r²SCAN+rVV10 run on SnAsSe3 in P63mc, No. 186 finished: bare Drude plasma energy = 2.65 eV, unscreened plasma energy (minimum over polarisation directions) = 2.55 eV, lowest plasmon energy ħω_pl = 0.60 eV, optical transparency window width ΔE above the plasmon = 0.24 eV, solar absorptance of an opaque sample = 49 %, light transmittance τv of a 10 nm layer = 18 %
DFT-r2SCAN run on Pd3NiSr2As4 in P-4m2, No. 115 finished: Ni quadrupolar coupling magnitude = 3.31 MHz, frequency of the uppermost Ni NQR line = 1.66 MHz
DFT-r2SCAN run on AcCsO2 in R-3m, No. 166 finished: effective mass of electrons in the (001) plane = 0.51 m₀, electron effective mass me* along the c direction = 0.68 m₀
DFT-r2SCAN run on Sr3RhGe3 in Cmcm finished: ε′(633 nm) = 4.1, ε″(633 nm) = 16
r²SCAN+rVV10 run on ZnCsI3 in Cmc21, No. 36 finished: EFG Vzz (Cs) = 2.89 ×10²¹ V/m², electric field gradient asymmetry η at the cesium nucleus = 0.19, Cs quadrupolar coupling magnitude = 0.240 MHz, frequency of the uppermost Cs NQR line = 0.051 MHz, EFG Vzz (Zn) = -2.79 ×10²¹ V/m², electric field gradient asymmetry η at the zinc nucleus = 0.37
r²SCAN+U+rVV10 run on VSnRbCl6 in P312, No. 149 finished: mean Bader effective charge QB of Rb = 0.88 e, mean Bader effective charge QB of Sn = 1.38 e, mean Bader effective charge QB of V = 1.78 e, mean Bader effective charge QB of Cl = -0.67 e
DFT-r2SCAN run on Ga3La3Ge in Imm2, No. 44 finished: average atomic basin volume of lanthanum from Bader analysis = 26.1 Å³, average atomic basin volume of gallium from Bader analysis = 26.2 Å³, average atomic basin volume of germanium from Bader analysis = 26.1 Å³
DFT-r2SCAN run on Pt5Ni4 in C2/m, No. 12 finished: n(Ni 3d) per atom summed over filled states = 8.7, barycentre of the filled part of the Ni 3d band referenced to the Fermi energy = -2.11 eV, n(Pt 5d) per atom summed over filled states = 9.0, barycentre of the filled part of the Pt 5d band referenced to the Fermi energy = -3.72 eV
DFT-r2SCAN run on AlGaZn3Se6 in R3, No. 146 finished: calculated minimum direct band gap = 2.11 eV
r²SCAN+rVV10 run on Mg5GeBr12 in C2/m, No. 12 finished: hole DOS mass mdh = 6.3 m₀, Nv at 300 K = 4e+20 cm⁻³, splitting of the top two valence bands = 0.87 eV
DFT-r2SCAN run on KNaAl2O9As2 in Pnma, No. 62 finished: stiffness coefficient c44 = 27.3 GPa, stiffness coefficient c55 = 31.3 GPa, stiffness coefficient c66 = 53.2 GPa
r²SCAN+rVV10 run on bismuth pentafluoride in C2/c, No. 15 finished: effective mass of electrons at an angle of 13° to the crystallographic c axis = 0.89 m₀, effective electron mass at 13° to the a* axis = 1.0 m₀, effective electron mass in the b direction = 1.0 m₀
DFT-r2SCAN run on ZnAu2Y in Pnma, No. 62 finished: bare Drude plasma energy = 4.20 eV, unscreened plasma energy (minimum over polarisation directions) = 3.05 eV, lowest plasmon energy ħω_pl = 12.57 eV, LSPR quality factor −ε′/ε″ (λ = 633 nm) = 0.38, solar absorptance of an opaque sample = 36 %, light transmittance τv of a 10 nm layer = 28 %
DFT-r2SCAN run on Mg5Pt6Cu in Immm finished: average atomic basin volume of magnesium from Bader analysis = 5.0 Å³, average atomic basin volume of platinum from Bader analysis = 24.0 Å³, average atomic basin volume of copper from Bader analysis = 11.6 Å³
r²SCAN+U run on CaMg30TiO32 in P4/mmm finished: density of states effective mass for electrons = 0.26 m₀, effective density of states at the conduction band edge at 300 K = 3.4e+18 cm⁻³, CB1–CB2 separation within the CBM spin channel = 0.43 eV, absolute energy difference between the majority- and minority-spin conduction band edges = 0.04 eV, hole DOS mass mdh = 20 m₀, Nv at 300 K = 2.3e+21 cm⁻³
DFT-r2SCAN run on 6H-perovskite Ir2Ba3NaO9 finished: EFG Vzz (Na) = 0.166 ×10²¹ V/m², electric field gradient asymmetry η at the sodium nucleus = 0.00, Na quadrupolar coupling magnitude = 0.417 MHz, frequency of the uppermost Na NQR line = 0.209 MHz
DFT-r2SCAN run on GaInAuZr in Pmmm, No. 47 finished: ΔEf = -0.49 eV atom⁻¹
r²SCAN+rVV10 run on SnNpHgCl6 in P312, No. 149, neptunium-237 Mössbauer spectra finished: isomeric shift of Np referred to NpAl2 = -3 mm/s
DFT-r2SCAN run on ZnAu4Pd in C2/m, No. 12 finished: ε2^inter(3 eV) = 8.8, ε2^inter(5 eV) = 5.6
DFT-r2SCAN run on Ga3CoCa in C2/m, No. 12 finished: average atomic basin volume of calcium from Bader analysis = 14.1 Å³, average atomic basin volume of cobalt from Bader analysis = 15.3 Å³, average atomic basin volume of gallium from Bader analysis = 19.5 Å³
DFT-r2SCAN run on Au4Mg2YLa in R-3m, No. 166 (remark: metallic, and in good metals electrons carry most of the heat) finished: ratio of bulk to shear moduli (K/G) = 3.26, longitudinal speed of sound = 3.33 km/s, speed of sound (transverse waves) = 1.55 km/s, average sound velocity = 1.75 km/s, ΘD = 186 K, minimum lattice thermal conductivity κ_min = 0.46 W/m·K
r²SCAN+rVV10 run on C9H3Co2FO6 in C2/c finished: EFG Vzz (Co) = 10.4 ×10²¹ V/m², electric field gradient asymmetry η at the cobalt nucleus = 0.41, Co quadrupolar coupling magnitude = 106 MHz, frequency of the uppermost Co NQR line = 22.3 MHz, EFG Vzz (F) = 3.03 ×10²¹ V/m², electric field gradient asymmetry η at the fluorine nucleus = 0.39
r²SCAN+rVV10 run on BaTl2GeBr6 in P21/c, No. 14 finished: energy above the ground-state hull = 69 meV per atom, energy of cohesion = 3.25 eV atom⁻¹, theoretical density = 5.34 g/cm³, energy of formation including the spin-orbit interaction = -1.227 eV atom⁻¹
r²SCAN+SOC run on RaSiO3 in P212121 finished: valence-band spin splitting Δv = 38 meV, coefficient α of the SOC-induced valence-band spin splitting = 0.32 eV Å, conduction-band spin splitting = 0.00 meV
r²SCAN+rVV10 run on InLaTl2Cl6 in P21/c, No. 14 finished: energy above the ground-state hull = 78 meV per atom, energy of cohesion = 3.72 eV atom⁻¹, theoretical density = 4.57 g/cm³, energy of formation including the spin-orbit interaction = -1.738 eV atom⁻¹
r²SCAN+U run on CrIn3Li3Cl8 in C2/m, No. 12 finished: energy above the ground-state hull = 54 meV per atom, theoretical density = 3.21 g/cm³
DFT-r2SCAN run on RbPb in I41/acd finished: n(Rb 4p) per atom summed over filled states = 6.0, DOS-weighted average of E − E_VBM over occupied Rb 4p states = -12.73 eV, n(Pb 6s) per atom summed over filled states = 1.7, DOS-weighted average of E − E_VBM over occupied Pb 6s states = -7.75 eV, n(Pb 6p) per atom summed over filled states = 2.9, DOS-weighted average of E − E_VBM over occupied Pb 6p states = -1.18 eV
DFT-r2SCAN run on Pt6Pd2NiCa3 in R-3m, No. 166 finished: ΔEf = -0.76 eV atom⁻¹
DFT-r2SCAN run on Ga2ZnMn in P4/mmm, No. 123 finished: ε2^inter(3 eV) = 20, ε2^inter(5 eV) = 8.3
DFT-r2SCAN run on GaZnAu14 in Cmmm, No. 65 finished: 5d-projected local density of states at the Fermi level per eV per gold atom = 0.11, 3d-projected local density of states at the Fermi level per eV per zinc atom = 0.004, 4s-projected local density of states at the Fermi level per eV per gallium atom = 0.14, 4p-projected local density of states at the Fermi level per eV per gallium atom = 0.54
DFT-r2SCAN run on Bi2LaK3O6 in P-3m1, No. 164 finished: EFG Vzz (La) = -4.91 ×10²¹ V/m², electric field gradient asymmetry η at the lanthanum nucleus = 0.00, La quadrupolar coupling magnitude = 24.4 MHz, frequency of the uppermost La NQR line = 5.24 MHz, EFG Vzz (Bi) = -55.0 ×10²¹ V/m², electric field gradient asymmetry η at the bismuth nucleus = 0.00
r²SCAN shifted to the HSE06 gap run on TaCa7Si2N9 in P21/m, No. 11 finished: long-wavelength limit of the optical refractive index n∞ = 2.23, high-frequency dielectric constant = 4.98, real part of the complex refractive index at 589 nm = 2.32, Δn (long-wavelength limit) = 0.049, birefringence at a wavelength of 589 nm = 0.078, Abbe number Vd = 17